Computed values

With a tunnelling model on HSE06 + SOC, we obtain for interstitial Sb in the amorphous film of an a-Ti0.50Si0.50/Si contact (site 2, 3 Ti and 6 Si neighbors, wide sample 7) a log10 of the contact resistivity in Ω cm² of -8.87.